First-principles data

Calculations on iridium thermal ALD on the Ir(111) surface by alternating IrH(CO)₄ and (CH₃)₂NNH₂ pulses (doses: 10 Pa for 2 s then 100 Pa for 10 s, with 5 s purges) with a mean-field microkinetic model on rev-vdW-DF2 (worse than guessing on published processes) (remark: this model missed its lab check; the model has no sink for the precursor's carbon, so any that stays limits growth; unlimited, CVD-like growth from an endless supply of gas, with solid C favoured) yield a net Ir deposition per ALD cycle at 200 °C of 1400 atoms/nm² and a net Ir deposition per ALD cycle at 300 °C of 120000 atoms/nm².